First-principles data

formula & space group & system & functional & remark & result \\
\hline
RhAl$_3$ & P6$_3$/mmc & - & PBEsol & - & lowest optical phonon frequency at Γ (imaginary shown as negative) 87.14 cm^-1 \\
In$_6$As$_5$Sb & P$\bar{4}$m2 & - & PET-OMat-S (machine-learned potential) & - & incompressibility 46 GPa \\
AlHfZn4 & P6/mmm & - & r2SCAN & - & volume 16 Å3/atom \\
LaTi$_2$Ir$_3$ & P4/mmm & - & r2SCAN & - & unit-cell parameter a 3.086 Å; lattice parameter c 10.83 Å; mass per unit volume 13.06 g/cm³; average nearest-neighbour interatomic distance 2.693 Å \\
K$_2$YO$_6$I & Fm$\bar{3}$m & biaxial ε$_∥$ = +1%, (001) plane & r2SCAN & - & calculated minimum direct energy gap 2.966 eV \\
CuIn$_4$ & Pm$\bar{3}$m & - & HSE06 & doubtful & DOS within ~0.2 eV of E$_F$ 0.359 states/eV per atom \\
ZrTaRu & I4mm & - & PBEsol+DMFT & - & calculated E$_{gap}$ 0.0 eV \\
AlSbSiSe & P3m1 & - & RS-DDH & - & calculated minimum direct energy gap 1.617 eV \\
Na$_2$K$_3$Br$_5$ & C2/m & - & r2SCAN & - & mean distance between the potassium site and the 6 closest atoms 3.249 Å \\
Y2RuPdZn & Imm2 & on the lattice of Y2RuNiZn & PET-OMat-S (machine-learned potential) & without LO-TO splitting & maximum zone-center phonon frequency (no LO-TO splitting) 251 cm^-1 \\
La$_2$ScInO$_6$ & R$\bar{3}$ & - & SevenNet-0+D3(BJ) (machine-learned potential) & without LO-TO splitting & maximum zone-center phonon frequency (no LO-TO splitting) 652 cm^-1 \\
Al$_2$B$_5$N$_6$P & R3m & - & PET-OMat-S (machine-learned potential) & without LO-TO splitting & maximum zone-center phonon frequency (no LO-TO splitting) 1167 cm^-1 \\